GGA-PBEsol run on Zn7HgSe7Te [P3m1] finished: average volume per atom = 23.9 Å³/atom
r²SCAN run on C6H8O4 [P1], P = 4 GPa (remark: doubtful: the cell's symmetry or starting geometry may have kept it from a lower structure) finished: calculated band gap E_g = 3.38 eV
r²SCAN+D3(BJ) run on V2MoSe6 [P-1], P-1 ordering finished: DOS within ~0.4 eV of E_F = 0.462 states/eV per atom, energy relative to the ordered C2/m structure = 22.47 meV per atom
SevenNet-0 (machine-learned potential) run on NiGe4 [P3_121] finished: modulus of rigidity (Hill average) = 16.68 GPa, VRH-averaged elastic modulus E = 46.63 GPa, elastic stiffness constant C11 = 94.22 GPa, elastic stiffness constant C12 = 63.00 GPa, elastic stiffness constant C13 = 67.59 GPa, elastic stiffness constant C33 = 105.8 GPa
PET-OMAD-S (machine-learned potential) run on V3Mo4 [I4/mmm], (110) in-plane biaxial strain of -1.5% finished: average volume per atom = 14.0 Å³/atom
r²SCAN run on Au2SnSb [P4/mmm], uniaxial strain ∥ [110]: -0.8% finished: DOS within ~0.2 eV of E_F = 0.422 states/eV per atom, mean Fermi velocity ⟨v_F⟩ = 12.00 10⁵ m/s, elastic strain energy = 0.759 meV per atom, uniaxial stress (+ tensile, − compressive) = -1.416 GPa
PET-OMat-S (machine-learned potential) run on TaCr6Ge6 [P6/mmm] finished: lowest optical phonon frequency at Γ (imaginary shown as negative) = 63.43 cm-1
MACE-MPA-0 (machine-learned potential) run on Pd3Ni3Cd2 [Pmmm] (remark: without LO-TO splitting) finished: highest phonon wavenumber at q = 0 (without LO–TO splitting) = 200 cm-1
r²SCAN+D3(BJ) run on ZrSnPtSe3Te3 [Cm], (100) in-plane biaxial strain of +2.4% finished: DOS within ~0.4 eV of E_F = 0.203 states/eV per atom, elastic strain energy = 10.37 meV per atom, average in-plane stress (tensile positive) = 2.547 GPa
r²SCAN run on CaSn2S3 [P-3m1], P = 3 GPa finished: onset energy of strong light absorption (abs. coeff. 10/μm) = 1.985 eV, R(589 nm) = 38.68 %, RI at 589 nm = 4.203, optical constant k at λ = 589 nm = 0.587, RI at 193 nm = 1.140, optical constant k at λ = 193 nm = 2.130
DFT-LDA run on Sn2WMoSe8 [P3m1] finished: DOS within ~0.4 eV of E_F = 0.297 states/eV per atom
GGA-PBEsol run on CaZn7O12 [Im-3] finished: E_f = -1.03 eV per atom